Simulation summary

Sc4RuPd2Zn [C2/m] by r2SCAN meta-GGA → mean density of states in a window of roughly ±0.4 eV centred on EF 0.547 states/eV per atom
MoWS3 [Pm] by SOGGA11 → mean density of states in a window of roughly ±0.4 eV centred on EF 0.384 states/eV per atom, mixing enthalpy with respect to P21/m Mo2S3 and P21/m W2S3 -6.308 meV atom⁻¹
NbIn [I4/mmm], Pb substituting for In, 1 in 12 by r2SCAN meta-GGA (remark: doubtful: the cells may differ in a second way, such as a distortion that only some of them made, so their differences needn't come from the stated change) → mean density of states in a window of roughly ±0.4 eV centred on EF 0.553 states/eV per atom
cubic Laves phase TaCo2, Pt_Ta, 1 in 8 by r2SCAN meta-GGA → mean density of states in a window of roughly ±0.4 eV centred on EF 1.081 states/eV per atom, spin polarization around the Fermi energy -14.86 %, total magnetic moment per cell 25.08 Bohr magnetons, largest atomic spin magnetic moment 1.662 Bohr magnetons
TaMo2 [P-3m1], Re_Mo (next to 2 Mo and 6 Ta), 1 in 24 by DFT (PBEsol) → mean density of states in a window of roughly ±0.4 eV centred on EF 0.542 states/eV per atom
Sr2Au2Bi [P4/mbm] by r2SCAN meta-GGA → mean density of states in a window of roughly ±0.4 eV centred on EF 0.500 states/eV per atom
Mg4Ir2GeSi [P-6m2] by LDA+SOC → mean density of states in a window of roughly ±0.4 eV centred on EF 0.298 states/eV per atom
V3TaNb2C6 [P-1] by EV93 → mean density of states in a window of roughly ±0.4 eV centred on EF 0.451 states/eV per atom
Zr5Ir3 [P63/mcm], Au substituting for Ir, 16.7% Au by r2SCAN meta-GGA → mean density of states in a window of roughly ±0.4 eV centred on EF 0.859 states/eV per atom
Hf4NbS10 [C2/m], Sb_S (site 3 of 5), 1 in 30 by r2SCAN+D3(BJ)-ATM (remark: doubtful: the cells may differ in a second way, such as a distortion that only some of them made, so their differences needn't come from the stated change) → mean density of states in a window of roughly ±0.4 eV centred on EF 0.147 states/eV per atom
Ca2AgAl7 [C222], Zn_Al (site 4 of 5), 1 in 21 by DFT-LDA → mean density of states in a window of roughly ±0.4 eV centred on EF 0.289 states/eV per atom
Ti2Pd5 [P-1], Zr_Ti, 1 in 8 by DFT (PBEsol) → mean density of states in a window of roughly ±0.4 eV centred on EF 0.711 states/eV per atom
Y2Cu2Ga [C2/m], neutral V_Y, 35-atom cell by r2SCAN+SOC → mean density of states in a window of roughly ±0.4 eV centred on EF 0.652 states/eV per atom
MgPd2Cu [C2/m] by r2SCAN meta-GGA → mean density of states in a window of roughly ±0.4 eV centred on EF 0.221 states/eV per atom
Ta12SbAs17P6 [Cm] by r2SCAN+SOC → mean density of states in a window of roughly ±0.4 eV centred on EF 0.125 states/eV per atom
Ta3W [R-3m], neutral V_Ta, 32-atom cell by r2SCAN meta-GGA → mean density of states in a window of roughly ±0.4 eV centred on EF 0.980 states/eV per atom